Computed values

Phosphorus on the aluminum site (PAl) in aluminum antimonide (F-43m) was studied in r²SCAN+rVV10, where its number of unpaired electrons (q = +2) equals 0.0, its number of unpaired electrons (q = +1) equals 1, its number of unpaired electrons (q = 0) equals 0.0, its number of unpaired electrons (q = -1) equals 1, its P local moment for q = +1 (PAW sphere) equals 0.10 μB and its P local moment for q = -1 (PAW sphere) equals 0.21 μB. an unsupported (100) thin film of polar orthorhombic HfO<sub>2</sub> (space group Pmn21) with a thickness of 12 metal-atom layers (clean slab, indexed to a 3.4 × 5.1 × 3.8 Å bulk cell) was studied in one-shot HSE06 on r²SCAN+rVV10 orbitals and geometries (remark: not checked against measurements), where its surface energy γ (mean of both faces) equals 1.82 J m⁻², its energy measured from that of the bulk P21/c monoclinic structure equals 504.5 meV per cation and its energy of the uncleaved crystal above the bulk monoclinic phase (space group P21/c) equals 136.2 meV per cation.